Calculated properties

Q: What does HSE06 give for Pd4Cu5(110) [I4/mmm] (17.0 Å thick film)?
A: The work function is 4.7 eV.

Q: What does r2SCAN+SOC give for Sr5BiAs2 [Fmmm]?
A: The density of states within about 0.4 eV of the Fermi level is 0.291 states/eV per atom.

Task: estimate the rVV10 result for ordered PtS0.25Se1.75 [P3m1].
Answer: density of states within about 0.4 eV of the Fermi level 0.273 states/eV per atom

Task: estimate the r2SCAN result for CaAsP2 [P-1].
Answer: volume 22 Å³ per atom

Task: estimate the PBEsol result for a Ge-on-Si substitution in Pt2ZnSi2 [C2/m] (x_Ge = 25%).
Answer: density of states within about 0.4 eV of the Fermi level 0.276 states/eV per atom

Q: What does LDA give for HfNiAl [P-62m]?
A: The density of states within about 0.4 eV of the Fermi level is 0.487 states/eV per atom.

Q: What does HSE06+D3(BJ) give for Te substituting for S (site 4 of 6) in ZrSn4S6Se4 [P3m1] (1 in 18)?
A: The substitution energy is 0.9 eV.

Task: estimate the r2SCAN+D4 result for La4Cs4SeS3Te4 [R3m].
Answer: mean electron effective mass 0.59 electron masses